compound & symmetry & case & method & remark & magnetic moment [μB per atom] & lab value \\
\hline
CoFe & #221 & - & WC & - & 2.21 & saturation moment per atom = 2.5 μB (0 K) \\
VMn2Tl & #225 & - & PBEsol & doubtful & 1.02 & - \\
Mn3SbF12 & Im-3m & - & PBE+U & - & 0.88 & - \\
CePtSi2 & #63 & - & PBE & - & 0.10 & - \\
Sr2CeWS6 & #123 & under 2 GPa pressure & PBE & doubtful & 0.03 & - \\
ZnFeNiO4 & #74 & +1% biaxial strain parallel to (100) & optB88-vdW & - & 0.00 & - \\
Fe7Pt8Ni & #65 & -3% equibiaxial strain in (001), other strain components zero & PBEsol & - & 1.40 & - \\
layered perovskite Sr2RuO4 & I4/mmm & +1.6% biaxial strain in the (001) plane & PBE & - & 0.19 & - \\
ScVBC & #59 & - & PBE & - & 0.00 & - \\
NiO (nickel oxide) & #225 & - & AM05 & not the ground state & 0.09 & - \\
MnCoSn4 & I422 & +2.25% biaxial strain in the (110) plane & PBE & doubtful & 0.00 & - \\
rock-salt iron(II) oxide & - & -0.5% biaxial strain parallel to (001) & PBE & - & 2.00 & - \\
RuFe2Pt & #123 & - & optB88-vdW & - & 0.00 & - \\
FeCo6 & Cmcm & - & LDA & - & 1.68 & - \\
WMoZn12 & #166 & - & PBEsol & - & 0.00 & - \\
K2V9O19 & C2/m & - & PBE+U & - & 0.30 & - \\